Cl in place of Al at the Σ = 7 (321) symmetric tilt grain boundary (tilt axis [-111]) in CsCl-type NiAl, replacing the most tightly squeezed aluminum atom, one solute atom for every 0.92 nm² by r2SCAN (remark: not checked against measurements) => energy change on moving the solute from a substitutional site in bulk NiAl to the segregation site -0.97 eV
Cl on the Al site at the coincidence interface between NiAl(110) and Si-terminated 3C-SiC(111), solute at the most open of the Al sites, 1.16 nm² of interface per solute, matching 10:14 surface unit cells, rotated 10.9°, SiC at 1.4% and -0.6% strain by r2SCAN (remark: not checked against measurements; an idealized interface, with no sites tried inside the SiC) => energy change on moving the solute from a substitutional site in bulk NiAl to the segregation site -2.84 eV
Cu substituting for Al at the coincidence interface of NiAl(110) with O-terminated α-quartz SiO2(0001), substituting for Al 1.4 Å from the interface plane, one solute atom per 1.74 nm², matched at 15:8 surface cells, rotated by 30°, SiO2 strained by 2.9% and 0.8% by r2SCAN (remark: not checked against measurements; an idealized interface, with no sites tried inside the SiO2; the partner has distorted) => energy change on moving the solute from a substitutional site in bulk NiAl to the segregation site -0.16 eV
Ni substituting for Al at the coincidence interface of NiAl(110) with bcc Ta(110), substituting on the most open Al site, one antisite atom per 0.70 nm², matched at 2:3 surface cells, rotated by 0°, Ta strained by 0.1% and 0.1% by r2SCAN (remark: not checked against measurements; an idealized interface, with no sites tried inside the Ta) => energy change on moving the solute from a substitutional site in bulk NiAl to the segregation site -0.33 eV